Computed values

gaseous PFBr2, name: dibromofluorophosphine by B2GP-PLYP-D3(BJ)//ωB97X-D3(BJ) -> vertical ionization energy 10.22 eV
pristine Ir(111), O atom (in CO; bonded to C; one of 2 alike) of the adsorbed product of the step W(CO)5* → W(CO)4* + CO* (earlier: W(CO)6 dissociates at its bond to CO), adsorbate coverage of 0.98 per nm² by r2SCAN on r2SCAN+rVV10 geometries (remark: the product may have lower forms) -> Bader charge of O (ground state) -1.11 e, Bader charge of O (with the core hole, counting its charge) -0.69 e, adsorbate's gain of Bader electrons with the core hole (which overstates the charge transfer) 0.97
monoclinic hafnium oxide [P21/c], interstitial H next to a native O interstitial, q = 0, S = 1/2, approximately C1 symmetry by PBEsol on HSE06 geometries (remark: this charge is never the stable one) -> net spin on all the H atoms 0.01 electrons, net spin on all the Hf atoms -0.01 electrons, net spin on all the O atoms 1.00 electrons
reaction TiBr4(g) + SiCl4(g) + 4 H2(g) → TiSi(s) + 4 HBr(g) + 4 HCl(g) by RPBE//rev-vdW-DF2 (remark: this method missed its lab check, putting depositions too far uphill) -> electronic reaction energy 6.02 eV, reaction free energy with each gas at 1 bar (200 °C) 4.49 eV, reaction free energy with each gas at 1 bar (300 °C) 4.18 eV, reaction free energy with each gas at 1 bar (400 °C) 3.88 eV
rock salt ZnO with Mg on 16.7% of the cation sites, stress-free, one quasi-random Zn40Mg8O48 cell by HSE06 on r2SCAN+rVV10 geometries (remark: not checked against measurements) -> highest filled level relative to the wurtzite phase's (aligned at the anions) 0.20 eV, lowest empty level relative to the wurtzite phase's (aligned at the anions) 0.41 eV
As_W defect 3.1 Å below the W(100) surface by r2SCAN+rVV10 on rescaled rev-vdW-DF2 geometries (remark: the same calculation in rev-vdW-DF2 missed its lab check on pure metals) -> substitution energy (As taken from gaseous AsH3 minus 3/2 H2, W returned to solid W) 1.07 eV, segregation energy (from the like site 4.6 Å deep, negative if this site is favored) -0.55 eV
gas-phase dissociative electron attachment e⁻ + BBr3(OMe2) → BBr2(OMe2)⁻ (as loosely held pieces) + Br by CCSD(T)//ωB97X-D3(BJ) (remark: not checked against measurements) -> thermochemical threshold energy at 0 K 2.86 eV
substitutional N on the O site at the 180° domain wall lying in the (100) plane of tetragonal BaTiO3, strained to match SrTiO3 in a and b, defect carrying charge -1 at (0.5, 0.5, 0) in units of the non-polar parent's lattice vectors, sheet density of one defect per 65 Å² of wall by HSE06 on r2SCAN+rVV10 geometries (remark: not checked against measurements; uncorrected for its images' field, which can attract the wall) -> binding energy to the wall (positive if they attract) 0.006 eV, size of its energy difference between the two domains 0.001 eV